Computed values

Crystal	Space group	System	Method	Remark	Result
surface reaction SiH2I2* → SiHI2* + H* on silicon-terminated NbSi2(10-12) precovered with 7.8 CH3/nm²	-	surface cell area 1.53 nm²	harmonic transition-state theory on r2SCAN+rVV10//rev-vdW-DF2	the same calculation in rev-vdW-DF2 missed its lab check on clean surfaces' barriers; the surface itself rearranges; the layer rearranges into a higher form than its reference, and a lower one may exist; may include a further rebuilding of the surface; any barrier to entering the layer is left out	log10 of the reaction probability per collision from the gas (300 °C, if the layer doesn't block it) -11.4
ordered Hf0.5Zr0.5O2	Pc	carbon at the oxygen position neighboring carbon at the oxygen position, polar orthorhombic phase, Hf and Zr in alternate (001) planes, charge -1, spin 1/2, on the O site with 2 Hf and 2 Zr at a mean 2.19 Å and the O site with 2 Hf and 2 Zr at a mean 2.19 Å, about C1 symmetry, nucleus: O with 2 Hf at 2.12 to 2.23 Å and 2 Zr at 2.17 to 2.24 Å, 2.85 Å from the atom with the most spin	hybrid DFT (HSE06)	this charge is never the stable one	isotropic ¹⁷O hyperfine coupling a -6.06 MHz; axial ¹⁷O hyperfine coupling b (A∥ = a + 2b) -1.57 MHz; quadrupole coupling eQVzz/h of ¹⁷O -1.32 MHz; field-gradient asymmetry η 0.72; net spin on the atom (in its Voronoi cell) 0.011 electrons; net s spin on the atom (in its PAW sphere) 0.001 electrons
zincblende AlAs	-	interstitial hydrogen neighboring an aluminum vacancy, charge 0, C3v symmetry, local vibrational mode: the highest of 2, mainly a stretch of As-H	DFT (r2SCAN)	the ground state's spin is unsure	anharmonic fundamental wavenumber (along this mode alone) 2116 cm-1; anharmonic first-overtone wavenumber 4126 cm-1; anharmonic fundamental wavenumber (with D in place of H) 1527 cm-1; anharmonic H/D wavenumber ratio 1.385; anharmonic change of the wavenumber (from the harmonic one) -4.6 %
NH2NH adsorbed on Ir(111) precovered with 2.9 CH2CHCH2 per nm²	-	1.03 nm² cell	rev-vdW-DF2	the layer rearranges into a higher form than its reference, and a lower one may exist	shortest bond from adsorbate N to surface Ir 2.11 Å; N-H bond length within the adsorbate 1.03 Å; N-N bond length within the adsorbate 1.45 Å
F_O in low-density a-InGaZnO4 (4.75 g/cm³)	-	O site originally coordinated by three Zn (1.95, 2.00, 2.05 Å) and one In (2.06 Å), EF at the CBM, referenced to ½F2 and ½O2	HSE06 (relaxed in HSE06)	a learned potential made the glass; not checked against measurements; one site in one model	formation energy (charge +1) -1.16 eV
sapphire (Al2O3)	-	interstitial iron, overall spin moment 1 μB when the defect charge is -1, 2 μB when it is -2	DD-r2SCAN	one charge is never the lowest (negative U); the spin is unsure; a lower electronic state was found; one vibration describes it poorly; from an extrapolated curve; such values missed their lab check	Huang Rhys factor (charge -2, from the geometry of charge -1) 58
α-cristobalite SiO2(101) surface with 4.9 single silanol groups per nm²	-	Cl atom (in C2H6ClO3Si; bonded to Si) of the adsorbed product of the step O-SiMe2Cl* + O3 → O-SiMeCl(OOOMe)* (earlier: SiMe2Cl2 binds at O-H and loses Cl as HCl), surface coverage 0.61 nm⁻²	HSE06 ΔSCF on r2SCAN+rVV10 geometries	its lab check passed, but had no case like this; the product may have lower forms	core-level Cl 2p3/2 binding energy (from the vacuum level of the adsorbate-free surface, calibrated to one measured line) 205.59 eV
polar Pca2₁ phase of ZrO2 with 12.5 cat.% Sc and 6.25 cat.% W	-	fully relaxed, one Zr26Sc4W2O64 SQS, uniform switching through the tetragonal P4_2/nmc structure	r2SCAN+rVV10	this method missed its lab check; real films switch at far lower fields	intrinsic coercive field from the path's steepest slope (forward) 8.2 MV/cm; intrinsic coercive field from the path's steepest slope (backward) 6.8 MV/cm
reaction N2H4* → 2 NH2* on Rh(111) precovered with 2.5 Me-amd per nm²	-	1.57 nm² cell, Me-amd: N,N'-dimethylacetamidinate	harmonic transition-state theory on RPBE//rev-vdW-DF2	-	log10 of the forward rate constant in s⁻¹ (200 °C) 4.9; log10 of the forward rate constant in s⁻¹ (300 °C) 6.2; log10 of the forward rate constant in s⁻¹ (400 °C) 7.2; log10 of the backward rate constant in s⁻¹ (300 °C, per site at unit coverages) -5.0
4H-SiC	P63mc	S on C's site next to vanadium (V, which isn't a vacancy) on Si's site, 4H polytype, charge 0, spin 3/2, on the quasi-cubic site of C and the quasi-cubic site of Si, about Cs symmetry, nucleus: Si with 4 C at 1.81 to 1.91 Å, 3.2 Å from the atom with the most spin, mean of 2 alike	r2SCAN on HSE06 geometries	-	net spin on the atom (in its Voronoi cell) 0.028 electrons
(101) twin boundary of MnP-structure NiSi doped with C on an interstitial site	-	most stable interstitial site that displaces no host atom, one solute atom per 1.01 nm²	DFT (r2SCAN)	not checked against measurements	segregation energy from an interstitial site in bulk NiSi (negative if bound) -1.35 eV
ZrO2	P42/nmc	(001) surface, tetragonal structure, 15.7 Å slab, cut between atomic planes 0.56 Å apart, with O outermost on both sides, reconstructed in a cell of 3.60 × 7.20 Å, for the Zr atom 0.92 Å below the outermost atom	DFT (r2SCAN)	-	Bader charge 2.61 e; shortest Zr-O distance 1.988 Å
amorphous indium zinc oxide with an atomic In:Zn ratio of 5:1	-	Zn atom (bonded to 4 O; 2.36 Å from the defect) (the higher in shift of 2 such) at an O vacancy holding two H (charge +2; as one H on metal and a hydroxyl; the missing O was bonded to 3 In; nearest metals In at 2.0 Å, In at 2.1 Å, In at 2.3 Å, Zn at 3.4 Å and In at 3.6 Å)	DFT (r2SCAN)	not checked against measurements; a learned potential made the glass; without the cell's charged background, about 0.2 eV higher per unit of positive charge; with the core hole its sign may differ	initial-state Zn 1s binding-energy shift (relative to its element's mean in the defect-free film) 0.64 eV; initial-state Zn 1s binding-energy shift (relative to the same atom without the defect) 0.59 eV
antimony-doped GeO2 in the rutile (P42/mnm) structure (Sb on 4.17% of Ge sites, 1.5×10²¹ Sb atoms per cm³)	-	non-SOC calculation, ordered array of neutral impurities, host at its undoped r2SCAN lattice constants	TASK on r2SCAN geometries	not checked against measurements	band velocity relative to the undoped band's (corrected for the array's band folding, at the Fermi surface) 1.03; spectral weight kept by the unfolded band (at the Fermi surface) 85 %; share of the band on Sb (at the Fermi surface) 12 %; share of the band on the replaced atom before doping (at the Fermi surface) 2.4 %
process C2F5CH2OH(g) + e⁻ → CF3CFCH2OH(g) + F⁺(g) + 2e⁻	-	parent molecule: 2,2,3,3,3-pentafluoro-1-propanol	CCSD(T)//ωB97X-D3(BJ)	-	thermochemical threshold energy at 0 K 22.40 eV
Si(001)–SiO2 interface	-	Si atom (bonded to 3 O at 1.60 to 1.62 Å and 1 Sb at 2.63 Å; bonded to the added Sb; 0.1 Å into the Si from the interface) at a Si dangling bond (backed by three Si, a model of the Pb1 centre) with Sb in place of the Si (charge 0; 0.3 Å into the Si from the interface) in a stack	PBEsol ΔSCF on HSE06 geometries	atoms' shifts narrowly missed their lab check; one small model of the interface; the frozen core made Si's shifts 12% too large in test molecules	core-level Si 2p binding-energy shift (relative to the mean line inside the Si without the defect) 2.08 eV; initial-state part of the Si 2p shift (relative to the mean line inside the Si without the defect) 1.07 eV; final-state (screening) part of the Si 2p shift (relative to the mean line inside the Si without the defect) 1.01 eV
a Si vacancy near the interface of pseudomorphic Si on Si0.75Ge0.25(001)	-	2.1 Å into the Si0.75Ge0.25 from interface 1, at a site bonded to 4 Si, Fermi level at the VBM of Si0.75Ge0.25, against Si	DFT (r2SCAN)	one site in one model; a nearby site is lower; a lower state of another sort isn't counted; not checked against measurements	formation energy (charge +2) 4.34 eV; formation energy (charge +1) 4.13 eV; formation energy (charge 0) 4.06 eV; formation energy (charge -1) 4.37 eV
third transition state (TS3) on the pathway in which HF2⁻ attacks GaCl2(H2O)-OGa(OH)2(H2O) (a cluster representing Ga2O3) in water and cleaves its Ga–O bond	-	3 further explicit waters, etchant at 1 mol/L, a path on which the metal first binds the new group; at this point: Ga-O breaks	ωB97M-V/SMD//B3LYP-D4	-	Ga-O Wiberg bond order (bond to the leaving group) 0.12; intrinsic atomic orbital charge on the central Ga 1.07 e; intrinsic atomic orbital charge on the leaving O -0.84 e
hexagonal BN	P6_3/mmc	layered hexagonal form, shear on (0001) in [1-100], remaining stress components zero	r2SCAN+rVV10	-	strain normal to the plane (at 8.8% shear strain) 0.5 %; strain normal to the plane (at 9.6% shear strain) 0.6 %; strain normal to the plane (at 10.5% shear strain) 0.7 %
decomposition of adsorbed Ru(acac)3 to adsorbed Ru(acac)2 and adsorbed acetylacetonate on the ruthenium (0001) surface precovered with 5.0 oxygen atoms per square nanometer	-	1.59 nm² cell, acac: acetylacetonate	harmonic transition-state theory on optB88-vdW//rev-vdW-DF2	the same calculation in rev-vdW-DF2 missed its lab check on clean surfaces' barriers; the barrier may be far too high, as the path may not begin at the reactant's lowest pose; any barrier to entering the layer is left out; DFT didn't follow the whole path; may be too fast, as any rise to the separated fragments isn't counted	log10 of the reaction probability per collision from the gas (300 °C, if the layer doesn't block it) 0.0
Al(CH3)3/RhAl(110) adsorption system (Al/Rh-terminated, 15.8 Al/nm² preadsorbed)	-	surface cell area 1.01 nm²	rev-vdW-DF2	-	shortest bond from adsorbate Al to surface Al 2.75 Å; shortest bond from adsorbate C to surface Al 2.10 Å; longest Al-C bond length within the adsorbate 2.31 Å
one S atom on suspended h-BN monolayer with 6 O atoms substituted at the rim of a four-atom vacancy made of one N and its three neighbours	-	-	transition-state theory on RPBE-D3(0) on r2SCAN+rVV10 geometries	not checked against measurements; a lower path may be missing; the atom probably desorbs more easily than it passes; rough, by a factor of ten or more; no tunnelling	log10 of the rate of crossing the barrier through the sheet in s⁻¹ (from where it lands, 25 °C) -11.0; log10 of the rate of crossing the barrier through the sheet in s⁻¹ (from where it lands, 400 °C) 1.2
amorphous gallium zinc oxide with an atomic Ga:Zn ratio of 5:1	-	H atom (neighbours Zn at 1.74 Å (which has 4 O), Ga at 2.03 Å (3 O); nearest O at 2.48 and 2.61 Å; H at 1.82 Å) with the most spin in its sphere at an O vacancy holding two H (charge +1; as two H on metals; the missing O was bonded to 2 Ga and 1 Zn; nearest metals Ga at 1.8 Å, Ga at 2.2 Å, Zn at 2.3 Å, Ga at 2.9 Å and Ga at 3.2 Å)	LAK on r2SCAN geometries	a learned potential made the glass; the structure isn't a minimum in HSE06; this form is never the stable one in HSE06	isotropic ¹H hyperfine coupling 955 MHz; principal ¹H hyperfine value (smallest in size) 951 MHz; principal ¹H hyperfine value (middle in size) 956 MHz; principal ¹H hyperfine value (largest in size) 958 MHz
wurtzite ZnO	-	carbon at the oxygen position, spin state with total moment 0 μB for defect charge +6 and 1 μB for defect charge +5, metastable form of the defect at charge +6	DD-r2SCAN	one charge is never the lowest (negative U); an unsure charge correction; one vibration describes it poorly; such values missed their lab check	Huang Rhys factor (charge +6, from the geometry of charge +5) 88; effective phonon energy (charge +6, along the +6/+5 configuration coordinate) 17 meV; effective phonon energy (charge +5, along the +6/+5 configuration coordinate) 15 meV
hydroxylated monoclinic HfO2 (001) facet with 7.6 μ-OH groups per nm²	-	Hf atom (bonded to 3 N and 2 C, and to 2 O of the surface) of intact adsorbed HfCp(NMe2)3, surface coverage 0.95 nm⁻²	HSE06 ΔSCF on r2SCAN+rVV10 geometries	its lab check passed, but had no case like this; partly dissociated, with a bond stretched by over 18%; at best metastable, as a reacted form is lower; less sure for a transition metal in a compound	core-level Hf 4f7/2 binding-energy shift (relative to the substrate's own line) -0.67 eV
reaction Ni(Me-amd)2* + O* → Ni(Me-amd)* + CH3NC(CH3)(O)NCH3* on Ni(111)	-	Me-amd: N,N'-dimethylacetamidinate	r2SCAN+rVV10//rev-vdW-DF2	the same calculation in rev-vdW-DF2 missed its lab check; its magnetic state may differ from rev-vdW-DF2's; only an estimate, as no saddle converged	activation barrier from the separately adsorbed reactants 2.35 eV
amorphous indium gallium oxide with an atomic In:Ga ratio of 1:1	-	O atom (neighbours Ga at 1.89 Å (which has 5 O), Ga at 1.89 Å (5 O), In at 2.17 Å (6 O)), non-defective cell, melt-quench realization 8, spectrum broadened by 1 eV, photon energies calibrated using the experimental ZnO peak	r2SCAN with half a core hole	not checked against measurements; a learned potential made the glass	peak cross-section of the O K-edge absorption (1st of 3 peaks) 1.11 Mb; peak cross-section of the O K-edge absorption (2nd of 3 peaks) 0.70 Mb; peak cross-section of the O K-edge absorption (3rd of 3 peaks) 1.11 Mb
c-BAs	-	interstitial molybdenum, neutral charge state	r2SCAN + T-matrix and Boltzmann transport	this method missed its lab check; rough, as it's largely extrapolated to long waves	lattice thermal conductivity at 300 K (1e21 defects/cm³) 29.6 W/(m K)
dimerized Si(100) (2×1) with a single F chemisorbed on every dimer atom	-	one impact of a neutral 5 eV Cl atom, perpendicular incidence, target point 0.1 Å from the highest Si, line 0.59 Å from F lying 1.5 Å above the top and 0.10 Å from Si lying at the top, substrate at 0 K, depth zero at the host's highest atom and negative above it	r2SCAN molecular dynamics	one trajectory, not a mean	gain in potential energy (at 90.1 fs) 0.78 eV; gain in potential energy (at 118 fs) 0.68 eV; gain in potential energy (at 197.8 fs) 2.40 eV; gain in potential energy (at 239.4 fs) 0.94 eV; gain in potential energy (at 279.4 fs) 0.40 eV; gain in potential energy (at 360.5 fs) 0.93 eV
gas-phase ligand exchange RhCl3 + Si(CH3)3(N(CH3)2) → Rh(N(CH3)2)Cl2 + SiCl(CH3)3	-	-	ωB97M-V//ωB97X-D3(BJ)	not checked against measurements; the saddle lies below the separated products; a ground state's spin is unsure	activation enthalpy at 298 K (from separated reactants, singlet path) -100.9 kJ/mol
one Se atom on free-standing graphene with a divacancy rebuilt as three pentagons and three heptagons	-	-	RPBE-D3(0) on r2SCAN+rVV10 geometries	barely checked against measurements	binding energy (at its deepest site, against the free atom, positive if bound) 1.25 eV
the reaction SiH2Cl2* → SiH2Cl* + Cl* on Si-terminated NiSi2(111) precovered with 7.8 CO per nm²	-	1.15 nm² cell	harmonic transition-state theory on rev-vdW-DF2	this method missed its lab check on clean surfaces' barriers; the layer has a lower arrangement that the search missed; counts from the reactant's rearranged layer; the top may be too high, as its layer is in a higher form than the reactant's; the layer is metastable	log10 of the reaction probability per collision from the gas (300 °C, if the layer doesn't block it) -6.9